{"formula": "orthorhombic Hg3CdS2Se2", "sg": "Cmm2", "xc": "DFT-PBEsol", "lowest optical phonon frequency at Γ (imaginary shown as negative) [cm⁻¹]": 19.31}
{"formula": "Hg2SeTe", "sg": "P3m1", "case": "+1.5% uniaxial strain along [1-100]", "xc": "Stillinger-Weber (force field)", "lowest optical phonon frequency at Γ (imaginary shown as negative) [cm⁻¹]": 27.76}
{"formula": "tetragonal BaSr3Cl4I4", "sg": "I4mm", "case": "on the lattice of BaSr3Cl4Br4", "xc": "DFT-r2SCAN", "remark": "without LO-TO splitting", "highest phonon wavenumber at q = 0 (without LO–TO splitting) [cm⁻¹]": 200}
{"formula": "monoclinic K2PbI4", "sg": "C2/m", "xc": "DFT-PBEsol", "frequency of the highest optical mode at Γ in the computed cell [cm⁻¹]": 115.1}
{"formula": "tetragonal CaMg2NSb", "sg": "P4/mmm", "xc": "DFT (LDA)", "threshold energy for strong absorption (10 per micrometer) [eV]": 1.178, "reflectance (589 nm) [%]": 38.58, "refractive index n (λ = 589 nm)": 4.044, "extinction coefficient at 589 nm": 0.947, "refractive index n (λ = 193 nm)": 1.256, "extinction coefficient at 193 nm": 2.121}
{"formula": "CaCdNH", "sg": "P63mc", "xc": "DFT-PBEsol", "electron effective mass [mₑ]": 0.23}
{"formula": "Ca2In2S5", "sg": "P-3m1", "case": "+1.6% biaxial strain in the (0001) plane", "xc": "HSE06+D3", "lattice parameter a [Å]": 4.080, "unit-cell edge length c [Å]": 16.05, "density ρ [g cm⁻³]": 3.373, "mean nearest-neighbour (NN) spacing [Å]": 2.555, "minimum first-shell coordination distance d_min of In [Å]": 2.363, "largest In–ligand distance in the first coordination shell [Å]": 2.556}
{"formula": "TiPtNi2", "sg": "P4/mmm", "xc": "DFT-r2SCAN", "ρab (phonon-limited, 300 K) [micro-ohm cm]": 11.56, "phonon resistivity ρph parallel to c at room temperature [micro-ohm cm]": 15.04, "total EPC strength λ": 0.067, "mean free path of electrons at room temperature [nm]": 41.08}
{"formula": "cubic Hf2MoAg", "sg": "Fm-3m", "xc": "PET-OMAD-S (machine-learned potential)", "enthalpy of formation [eV atom⁻¹]": 0.0}
{"formula": "tetragonal Pt6SiGe", "sg": "I-42m", "xc": "DFT (LDA)", "DOS near EF (about ±0.2 eV) [states/eV per atom]": 0.272}
{"formula": "B4As3P", "sg": "Cm", "xc": "HISS", "frequency of the highest optical mode at Γ in the computed cell [cm⁻¹]": 787.0, "ΔH_mix relative to BAs (P63mc) and BP (P63mc) [meV atom⁻¹]": 13.30}
{"formula": "Ba2CrNbS4O2", "sg": "I4/mmm", "xc": "rev-vdW-DF2", "remark": "not the ground state", "DOS near EF (about ±0.4 eV) [states/eV per atom]": 0.199, "spin polarization P close to the Fermi level [%]": 70.06, "largest on-site spin moment [μ_B]": 2.663}
{"formula": "tetragonal Hf3Nb5Ru4", "sg": "I4/mmm", "case": "-1% uniaxial strain along [001]", "xc": "r²SCAN+D3(BJ)-ATM+SOC", "DOS near EF (about ±0.4 eV) [states/eV per atom]": 0.712, "strain energy [meV atom⁻¹]": 0.770, "axial stress under uniaxial loading (tensile positive) [GPa]": -1.378}
{"formula": "monoclinic MgZn3SeTe2S", "sg": "Pm", "xc": "DFT-r2SCAN", "cell volume per atom [Å^3/atom]": 26}
{"formula": "rhombohedral Ga3Al2P2N3", "sg": "R3m", "xc": "DFT-HSE06", "theoretical band gap Eg [eV]": 0.0}
{"formula": "monoclinic AlVO4", "sg": "C2/m", "xc": "DFT-HSE06", "cell volume per atom [Å^3/atom]": 11}